{"formula": "C", "sg": "Fd-3m, no. 227", "case": "Al_i defect, net charge: +2, unpaired electrons: 1, free-carrier scattering omitted", "xc": "r²SCAN + T-matrix and Boltzmann transport", "remark": "this method missed its lab check on dopants that give free carriers; leaves out scattering by the defect's spin or reorientation; rough, as it's largely extrapolated to long waves", "300 K lattice thermal conductivity at a defect density of 1E21 cm-3 [W/(m·K)]": 208}
{"formula": "alpha-Ga2O3", "sg": "R-3c, no. 167", "case": "P_Ga defect, charge state +2, free-carrier scattering neglected, directionally averaged", "xc": "PBEsol (partly with r²SCAN force constants) + T-matrix and Boltzmann transport", "remark": "the same calculation in r2SCAN missed its lab check on dopants that give free carriers; the defect's scattering is probably a little low", "κL at 300 K with 1 × 10¹⁷ defects/cm³ [W/(m·K)]": 15.3, "300 K lattice thermal conductivity at a defect density of 1E18 cm-3 [W/(m·K)]": 15.2, "kL (300 K, defect conc. 1e19 cm⁻³) [W/(m·K)]": 15.1, "300 K lattice thermal conductivity at a defect density of 1E20 cm-3 [W/(m·K)]": 14.0, "300 K lattice thermal conductivity at a defect density of 1E21 cm-3 [W/(m·K)]": 9.83}
{"formula": "InN", "case": "Sn_In defect, 1×10²⁰ cm⁻³ of defects in the +1 charge state, neglecting phonon-carrier scattering", "xc": "r²SCAN + T-matrix and Boltzmann transport", "remark": "this method missed its lab check on dopants that give free carriers; the defect's scattering is probably a little low", "phonon thermal conductivity normal to the c-axis at 300 K [W/(m·K)]": 94.9, "κL ∥ c at 300 K [W/(m·K)]": 102}
{"formula": "4H-SiC", "sg": "P63mc", "case": "vacancy on Si's site, 4H polytype, hexagonal (h) Si site, charge +2, no free-carrier scattering, averaged over directions", "xc": "r²SCAN + T-matrix and Boltzmann transport", "remark": "this method missed its lab check on dopants that give free carriers; the defect's scattering is probably a little low; the change in the bonds probably reaches beyond the atoms calculated; a lower structure may have been missed; this charge state may not be the stable one; sensitive to a small gap between the defect's levels", "κL at 300 K with 1 × 10¹⁷ defects/cm³ [W/(m·K)]": 427, "300 K lattice thermal conductivity at a defect density of 1E18 cm-3 [W/(m·K)]": 411, "kL (300 K, defect conc. 1e19 cm⁻³) [W/(m·K)]": 314, "300 K lattice thermal conductivity at a defect density of 1E20 cm-3 [W/(m·K)]": 140}
{"formula": "bixbyite In2O3", "case": "K_In defect, In position of site symmetry S6, defect charge -2, defect density 1E20/cm³, electron-phonon scattering not included", "xc": "r²SCAN + T-matrix and Boltzmann transport", "remark": "this method missed its lab check on dopants that give free carriers; the defect's scattering is probably a little low; rough, as an atom is too loosely held to be harmonic", "lattice thermal conductivity at 300 K with defect scattering from force-constant changes only [W/(m·K)]": 10.9}
{"formula": "AlN", "case": "Ge_Al defect, +1 charge state, 1 × 10²⁰ defects per cm³, excluding scattering by free carriers, isotropic average", "xc": "HSE06 (partly with r²SCAN force constants) + T-matrix and Boltzmann transport", "remark": "the same calculation in r2SCAN missed its lab check on dopants that give free carriers; the defect's scattering is probably a little low", "lattice thermal conductivity at 300 K with defect scattering from force-constant changes only [W/(m·K)]": 321}
{"formula": "GaSb", "case": "Zn_Ga defect, 1×10²⁰ cm⁻³ of defects in the -1 charge state, neglecting phonon-carrier scattering", "xc": "PBEsol (partly with r²SCAN force constants) + T-matrix and Boltzmann transport", "remark": "the same calculation in r2SCAN missed its lab check on dopants that give free carriers; the host's gap nearly or wholly closes in this functional", "LTC at 300 K with the defect modelled solely by its mass difference ΔM [W/(m·K)]": 29.9}
{"formula": "Si", "case": "Al_i defect, 1×10²⁰ cm⁻³ of defects in the +1 charge state, neglecting phonon-carrier scattering", "xc": "HSE06 (partly with r²SCAN force constants) + T-matrix and Boltzmann transport", "remark": "the same calculation in r2SCAN missed its lab check on dopants that give free carriers; from a small supercell, whose images affect the defect strongly", "LTC at 300 K with the defect modelled as massless and altering only the interatomic force constants [W/(m·K)]": 131}
{"formula": "GaN", "case": "Ni_i defect, isotropic average, defect density 1e20 cm-3, +2 charge state, 2 unpaired spins, electron-phonon scattering not included", "xc": "HSE06 (partly with r²SCAN force constants) + T-matrix and Boltzmann transport", "remark": "the same calculation in r2SCAN missed its lab check on dopants that give free carriers; the defect's scattering is probably a little low; leaves out scattering by the defect's spin or reorientation", "LTC at 300 K with the defect modelled as massless and altering only the interatomic force constants [W/(m·K)]": 131}
{"formula": "monoclinic HfO2", "case": "Si_Hf defect, charge state -2, free-carrier scattering neglected, directionally averaged", "xc": "r²SCAN + T-matrix and Boltzmann transport", "remark": "this method missed its lab check on dopants that give free carriers; the defect's scattering is probably a little low; the host's anharmonic force constants fit less well than usual", "κL at 300 K with 1 × 10¹⁷ defects/cm³ [W/(m·K)]": 13.0, "300 K lattice thermal conductivity at a defect density of 1E18 cm-3 [W/(m·K)]": 13.0, "kL (300 K, defect conc. 1e19 cm⁻³) [W/(m·K)]": 12.7, "300 K lattice thermal conductivity at a defect density of 1E20 cm-3 [W/(m·K)]": 10.6, "300 K lattice thermal conductivity at a defect density of 1E21 cm-3 [W/(m·K)]": 5.50}
{"formula": "wurtzite BeO", "sg": "P6_3mc, no. 186", "case": "In_Be defect, charge state +1, free-carrier scattering neglected, directionally averaged", "xc": "r²SCAN + T-matrix and Boltzmann transport", "remark": "this method missed its lab check on dopants that give free carriers; the defect's scattering is probably a little low", "κL at 300 K with 1 × 10¹⁷ defects/cm³ [W/(m·K)]": 352, "300 K lattice thermal conductivity at a defect density of 1E18 cm-3 [W/(m·K)]": 343, "kL (300 K, defect conc. 1e19 cm⁻³) [W/(m·K)]": 293, "300 K lattice thermal conductivity at a defect density of 1E20 cm-3 [W/(m·K)]": 145, "300 K lattice thermal conductivity at a defect density of 1E21 cm-3 [W/(m·K)]": 32.9}
{"formula": "GaP", "case": "C_Ga defect, 1×10²⁰ cm⁻³ of defects in the +1 charge state, neglecting phonon-carrier scattering", "xc": "r²SCAN + T-matrix and Boltzmann transport", "remark": "this method missed its lab check on dopants that give free carriers; the defect's scattering is probably a little low", "lattice thermal conductivity at 300 K with defect scattering from force-constant changes only [W/(m·K)]": 68.8}
{"formula": "GaAs", "case": "Ba_Ga defect, defect charge -1, Ba in a relaxed off-site position, scattering by free carriers excluded, 1e20 defects per cm³", "xc": "HSE06 (partly with r²SCAN force constants) + T-matrix and Boltzmann transport", "remark": "the same calculation in r2SCAN missed its lab check on dopants that give free carriers; from a small supercell, whose images affect the defect strongly; rough, as an atom is too loosely held to be harmonic", "LTC at 300 K with the defect modelled solely by its mass difference ΔM [W/(m·K)]": 34.7}
{"formula": "ZnO", "case": "H_i defect, charge state +1, free-carrier scattering neglected, directionally averaged", "xc": "r²SCAN + T-matrix and Boltzmann transport", "remark": "this method missed its lab check on dopants that give free carriers; the defect's scattering is probably a little low; rough, as an atom is too loosely held to be harmonic", "κL at 300 K with 1 × 10¹⁷ defects/cm³ [W/(m·K)]": 48.0, "300 K lattice thermal conductivity at a defect density of 1E18 cm-3 [W/(m·K)]": 47.2, "kL (300 K, defect conc. 1e19 cm⁻³) [W/(m·K)]": 42.5, "300 K lattice thermal conductivity at a defect density of 1E20 cm-3 [W/(m·K)]": 28.3, "300 K lattice thermal conductivity at a defect density of 1E21 cm-3 [W/(m·K)]": 11.5}
{"formula": "MgO", "sg": "Fm-3m", "case": "vacancy on O's site, neutral", "xc": "r²SCAN + T-matrix and Boltzmann transport", "remark": "this method missed its lab check; the change in the bonds probably reaches beyond the atoms calculated; a lower structure may have been missed; this charge state may not be the stable one", "κL at 300 K with 1 × 10¹⁷ defects/cm³ [W/(m·K)]": 53.8, "300 K lattice thermal conductivity at a defect density of 1E18 cm-3 [W/(m·K)]": 53.7, "kL (300 K, defect conc. 1e19 cm⁻³) [W/(m·K)]": 53.4, "300 K lattice thermal conductivity at a defect density of 1E20 cm-3 [W/(m·K)]": 50.0, "300 K lattice thermal conductivity at a defect density of 1E21 cm-3 [W/(m·K)]": 34.8}
{"formula": "zinc-blende BP", "sg": "F-43m, no. 216", "case": "Ta_B defect, defect charge +2, Ta in a relaxed off-site position, scattering by free carriers excluded, 1e20 defects per cm³", "xc": "r²SCAN + T-matrix and Boltzmann transport", "remark": "this method missed its lab check on dopants that give free carriers", "LTC at 300 K with the defect modelled solely by its mass difference ΔM [W/(m·K)]": 123, "lattice thermal conductivity at 300 K with defect scattering from force-constant changes only [W/(m·K)]": 200}